Compound	Case	Functional	Remark	Average Hf-O bond length to the surface before the kick [Å]	Average Cl-Hf bond length to the surface before the kick [Å]	Group-internal mean Hf–Cl bond length, pre-kick [Å]	Total Bader charge of the group before recoil [e]	q_Bader of the kicked Hf (before the kick) [e]	Mean Bader charge on the bonded Hf neighbors before the kick [e]
amorphous HfO2 with 6.7 OH per nm², then modified (OH replaced by Cl: 3.3 per nm²)	recoil ejection of HfCl2 from the surface, kick along the outward normal to the group HfCl2 as a whole with ligands that it shared with its neighbours, which has 5 Hf-O and 2 Cl-Hf bonds to the surface and whose Hf lies 3.39 Å below the highest atom, 1.19 nm² cell at 0 K	r²SCAN	a learned potential made the glass	2.10	2.58	2.78	1.18	2.58	2.58